Simulation summary

| Formula | Space group | Case | Method | Remark | Result | lab value |
|---|---|---|---|---|---|---|
| β-Ga2O3 (C2/m) with Sc on 1.67% of the Ga sites (6.3×10²⁰ cm⁻³) | - | periodic array of neutral dopants, site beside 6 O, at the undoped r2SCAN lattice, no spin-orbit coupling | TASK on r2SCAN geometries | not checked against measurements | CB velocity ratio (doped/undoped, corrected for zone folding, at the EF expected for 1 e⁻ per dopant) 0.99; fraction of spectral weight remaining in the unfolded conduction band at the one-electron-per-dopant filling level 98 %; projection of the conduction band onto Sc atoms at the Fermi energy for one electron per dopant atom 0.2 %; site-projected conduction-band weight (replaced atom, before doping, at the level reached with one electron per dopant) 0.9 % | - |
| a shorted capacitor of wurtzite GaN (0001) between WSi2(110) electrodes | - | 8 cation planes thick, tetragonal WSi2 strained to fit the film, abrupt single-domain model | r2SCAN+rVV10 | not checked against measurements; the electrode is strained by up to 6.1%; an electrode reconstructed | electric field across the film thickness (negative when opposing the polarisation) 5.1 MV/cm | - |
| the gas-phase reaction ZrCp2(OiPr)2 → ZrCp2(OH)(OiPr) + propene | - | - | transition-state theory on ωB97M-V//PBE0-D3(BJ) | not checked against measurements | log10 of the high-pressure-limit rate constant in s⁻¹ at 200 °C -15.5; log10 of the high-pressure-limit rate constant in s⁻¹ at 300 °C -10.4; log10 of the high-pressure-limit rate constant in s⁻¹ at 400 °C -6.7 | - |
| wurtzite ZnO alloyed with Mg at 50% of the cation sites | - | (0001) layer biaxially strained by +3%, one quasi-random Zn24Mg24O48 structure, one polar domain | r2SCAN+rVV10 | not checked against measurements | second-order elastic constant C11 198 GPa; second-order elastic constant C12 113 GPa; second-order elastic constant C13 111 GPa; second-order elastic constant C33 80 GPa; second-order elastic constant C44 59 GPa | - |
| the gas-phase protolysis Pt(CH3)3Cp + HCl → Pt(CH3)2CpCl + CH4 | - | - | PBE0-D3(BJ)//ωB97X-D3(BJ) | the same calculation in ωB97M-V missed its lab check on activation energies | enthalpy of the singlet transition state for step 1 of 2 relative to the separated reactants at 298 K 107.7 kJ mol⁻¹ | - |
| C2H6 adsorbed at the bare (100) face of cubic TaN, distorted | - | adsorbed as the whole molecule, 0.65 per square nanometre | rev-vdW-DF2 | the same calculation in r2SCAN+rVV10 missed its lab check; the thin slab distorts; the surface is metastable, as it has a lower form | adsorption energy (negative if bound) -0.25 eV | - |
| isolated neutral Si–W atom pair | - | lowest electronic state found, unrestricted calculation | scalar-relativistic r2SCAN | spin-contaminated, so the true ground state's may differ | number of unpaired electrons (nα − nβ) at r = 0.45 Å 0.00 | - |
| MoS2 | - | recoiling S atom, 2H polytype, bonded to 3 Mo, 150-atom cell at 0 K, at r2SCAN+rVV10's lattice, kicked about 3° off [000-1], 128° from pointing at a bonded neighbour, on a line that passes 0.2 Å from the Mo atom 4.7 Å ahead | r2SCAN molecular dynamics | not checked against measurements; from the kinematics of one head-on collision with a free atom | threshold H ion energy for any lasting displacement damage 67.1 eV; threshold He ion energy for any lasting displacement damage 20.1 eV; threshold B ion energy for any lasting displacement damage 10.5 eV; threshold F ion energy for any lasting displacement damage 8.49 eV; threshold Ar ion energy for any lasting displacement damage 8.03 eV; threshold As ion energy for any lasting displacement damage 9.45 eV | - |
| pristine NiAl(110) | - | surface Al atom (bonded to 8 Ni and 5 Al, and to N of the adsorbate; 2.0 Å below the adsorbate-free surface's top heavy atom) beside reacted NF3 (split into N (on Al and Ni) and 3 × F (on Al)), surface coverage 1.08 nm⁻² | RPBE ΔSCF on r2SCAN+rVV10 geometries | its lab check passed, but had no case like this; its calibration, in a metal, may not carry over; other products may be lower | Al 2p3/2 XPS peak position on a Fermi-referenced binding-energy scale calibrated with one measured line 72.81 eV | - |
| polar orthorhombic (Pca21) HfO2 with Gd on 6.25% of the cation sites and compensating vacancies on 1.56% of the O sites | - | stress-free, one quasi-random Hf30Gd2O63 cell | HSE06 hybrid DFT | not checked against measurements | a 5.266 Å; b-axis lattice parameter 5.054 Å; c-axis length 5.095 Å | - |
| a free-standing (100) film of 8 cation layers cut from tetragonal (P42/nmc) ZrO2 | - | indexed on a 3.6 × 3.6 × 5.2 Å cell, with 1 × (O added as a peroxide) on each face per 37 Å² cell | r2SCAN+rVV10 | the same calculation in HSE06 missed its lab check; it may have no barrier to the lower form; only metastable; the k-mesh can miss a band edge | ionisation energy I from bulk Ev (mean of top and bottom faces) 6.95 eV | - |
| AlSb | F-43m | antiphase boundary on (110), after sliding sideways from the ideal structure | LDA on r2SCAN geometries | not checked against measurements | planar fault energy 413 mJ/m² | - |
| Cl loss from adsorbed MoO(NH3)Cl to give MoO(NH3)* and Cl* on β-Mo2N(001) with Mo/N termination | - | - | r2SCAN+rVV10//rev-vdW-DF2 | this method puts whole depositions too far uphill | ΔE of reaction with adsorbates at infinite separation 0.63 eV | - |
| amorphous In-Ga-Zn oxide (In:Ga:Zn = 3:1:2) | - | O atom (bonded to 1 In, 1 Ga and 1 Zn; 3.80 Å from the defect) at interstitial H (charge -1; as a hydroxyl; nearest metals In at 2.6 Å, In at 2.6 Å, Ga at 2.7 Å, Zn at 2.8 Å and In at 3.1 Å) | HSE06 on r2SCAN geometries | such values missed their lab check; a learned potential made the glass; it may ionize in a larger cell; metals trap two of the electrons, and in HSE06 such forms are almost never as stable as charge +1 | electric quadrupole coupling constant C_Q of the O-17 nucleus 4.38 MHz | - |
| tetragonal BTO | P4mm, tetragonal | C(O), at the 2c position, 2 × Ti at ⟨d⟩ = 1.99 Å | r2SCAN meta-GGA | the perfect host is probably unstable at 0 K; the spin is unsure | number of unpaired spins in charge state +4 0.0; number of unpaired spins in charge state 0 2; number of unpaired spins in charge state -1 1; number of unpaired spins in charge state -2 0.0; local magnetic moment on the C atom in charge state 0, within its PAW sphere 0.76 Bohr magnetons; local magnetic moment on the C atom in charge state -1, within its PAW sphere 0.35 Bohr magnetons | - |
| amorphous InGaZnO4 of low density (5.53 g/cm³) | - | O atom (bonded to 2 In, 1 Ga and 1 Zn; 3.28 Å from the defect) at interstitial H (charge -1; as a hydroxyl; nearest metals Zn at 2.4 Å, Zn at 2.6 Å, In at 2.8 Å, Zn at 3.2 Å and In at 3.3 Å) | LAK on r2SCAN geometries | such values missed their lab check; a learned potential made the glass; metals trap two of the electrons, and in HSE06 such forms are almost never as stable as charge +1 | electric quadrupole coupling constant C_Q of the O-17 nucleus 3.48 MHz | - |
| gas-phase ligand exchange between AlH(CH3)2 and Si2H6 to form AlH2(CH3) and CH3SiH2SiH3 | - | - | transition-state theory with Eckart tunneling on CCSD(T)//ωB97X-D3(BJ) | not checked against measurements | log10 k_HPL at 100 °C (k in cm³/molecule/s) -28.6; log10 k_HPL at 200 °C (k in cm³/molecule/s) -25.7; log10 k_HPL at 300 °C (k in cm³/molecule/s) -23.8; log10 k_HPL at 400 °C (k in cm³/molecule/s) -22.4 | - |
| a-HfO2 (6.7 OH/nm²) | - | isopropanol adsorbed, slab cell with a surface area of 1.19 nm² | transition-state theory on rev-vdW-DF2//r2SCAN+rVV10 | not checked against measurements; one patch of a glass that a learned potential made | kB T² d ln k_des/dT for molecular desorption at 250 °C 0.94 eV; log10 of the molecular desorption rate constant in s⁻¹ at 150 °C 6.0; log10 of the molecular desorption rate constant in s⁻¹ at 250 °C 8.2; log10 of the molecular desorption rate constant in s⁻¹ at 350 °C 9.7; log10 of the molecular desorption rate constant in s⁻¹ at 450 °C 10.7 | - |
| Li2PtIn | F-43m, cubic | - | RPBE + Boltzmann transport with electron-phonon scattering | the same calculation in r2SCAN missed its lab check on Hall coefficients for a constant mean free path | ordinary low-field Hall coefficient RH at 295 K (negative for electrons) 0.993 ×10⁻¹⁰ m³/C; phonon-limited Hall mobility μH at 295 K 9.4 cm²/Vs | - |
| gas-phase dissociative ionization e⁻ + InMeF → InF + CH3⁺ + 2 e⁻ | - | - | B2GP-PLYP-D3(BJ)//ωB97X-D3(BJ) | not checked against measurements | minimum energy thermochemically required for the reaction at 0 K 10.19 eV | - |
| dinickel silicide (101) surface | Pnma, orthorhombic | outer planes as cut: Ni/Ni/Ni/Si at depths of 0.0/0.3/0.4/0.7 Å, axes: 5.0 × 3.7 × 7.0 Å | RPBE//rev-vdW-DF2 | not checked against measurements | work function Φ 4.6 eV | Ni2Si (Pnma): work function 4.94 eV |
| hydroxylated anatase TiO2(001) surface (4.7 terminal OH/nm²) | - | surface Ti atom (bonded to 4 O, and to O of the adsorbate; 1.5 Å below the adsorbate-free surface's top heavy atom) beside the adsorbed product of the step OH* + CF3COOH → O2CCF3* + H2O, surface coverage 0.78 nm⁻² | r2SCAN ΔSCF on r2SCAN+rVV10 geometries | its lab check passed, but had no case like this; the real surface's full reconstruction is left out; its calibration, in a metal, may not carry over; the product may have lower forms; less sure for a transition metal in a compound | Ti 2p3/2 core-electron binding energy (CEBE) from the adsorbate-free substrate's vacuum level on a scale anchored to one measured line 463.43 eV | - |
| gaseous Nb(SiH3)F4 | - | name: tetrafluoro(silyl)niobium | ωB97M-V//ωB97X-D3(BJ) | - | root-mean-square (RMS) radius of the orbital from which the electron is removed in vertical ionization 1.7 Å | - |
| an O vacancy near the interface of Si4O5N2 on Si(001) | - | 0.3 Å into the amorphous Si4O5N2 from interface 1, total charge 0, reaction: Si-Si + HF → Si-F + H-Si | r2SCAN + harmonic transition-state theory | one path at one site in one model; the reactants have a lower arrangement; only H's modes are counted; no tunnelling; not checked against measurements | forward kinetic isotope effect, kH/kD, at 125 °C 3.3; forward kinetic isotope effect, kH/kD, at 400 °C 2.2 | - |
| Si(001)-(2×1) with H on the surrounding sites and one P atom in the nearest non-bonded equivalent top-layer site | - | reaction SiH2Cl2(g) → SiH2Cl* + Cl* (dissociative adsorption) at the two atoms of one dimer (bare Si and bare Si), hydrogen-free phosphorus atom, 2.36 nm² lateral cell | r2SCAN+rVV10 | not checked against measurements | adsorption energy of the reactant before it reacts (negative values mean binding) -0.40 eV; reaction energy with the separated reactants as the zero of energy, to the product -2.41 eV | - |
| h-BN-like Al0.67Sc0.33N with 12.5% Gd substitution on the cation sublattice, layers constrained to be planar | - | σ = 0, single SQS configuration, Al26Sc16Gd6N48 | HSE06 on r2SCAN+rVV10 geometries | not checked against measurements | relative energy (wurtzite phase = 0) 111.4 meV per formula unit | - |
| amorphous Ga-Zn mixed oxide with a molar Ga-to-Zn ratio of 1:2 | - | O atom (neighbours Zn at 1.95 Å (which has 4 O), Zn at 1.96 Å (4 O), Zn at 1.97 Å (5 O), Zn at 2.08 Å (5 O); 2.37 Å from the defect) at interstitial H (charge 0; as H on metal; nearest metals Zn at 1.9 Å, Zn at 1.9 Å, Zn at 2.8 Å, Ga at 2.9 Å and Ga at 3.4 Å) | HSE06 on r2SCAN geometries | a learned potential made the glass; the structure isn't a minimum in HSE06; this form is never the stable one in HSE06 | s contribution to the local spin moment in the PAW sphere 0.007 electrons; atomic p spin population (PAW sphere) 0.163 electrons | - |
| V_O near the interface of m-HfO2 (001) over amorphous SiO2 | - | 2.6 Å into monoclinic HfO2 from interface 2, site bonded to 4 Hf | HSE06 hybrid DFT | one site in one model; this method missed its lab check | defect effective U parameter centered on charge state +1 0.19 eV | - |
| CCHCCHO* dissociation to CCHCCO* + H* at the (10-11) surface of ruthenium | - | - | optB88-vdW//rev-vdW-DF2 | not checked against measurements | ΔE of reaction with adsorbates at infinite separation -0.01 eV | - |
| CH3C on Al-terminated gamma-TiAl(110) | - | - | rev-vdW-DF2 | - | net Bader charge of the adsorbate -1.78 e; ΔΦ (after minus before adsorption) at one adsorbate per 1.37 nm² -0.16 eV; upper end of the adsorbate's harmonic vibrational spectrum 2944 cm^-1 | - |
| the reaction Al(N(CH3)2)2(Me-amd)* → Al(N(CH3)2)2* + Me-amd* on Al/Ir-terminated IrAl(110) | - | Me-amd: N,N'-dimethylacetamidinate | rev-vdW-DF2 | this method missed its lab check | activation barrier relative to the adsorbed reactant 0.57 eV; ETS relative to the gas-phase reactant -2.27 eV | - |
| dissociation of an isolated NClBr2 molecule into NClBr and Br⁻ upon capture of a free electron | - | - | PBE0-D3(BJ)//ωB97X-D3(BJ) | not checked against measurements | minimum energy thermochemically required for the reaction at 0 K -2.26 eV | - |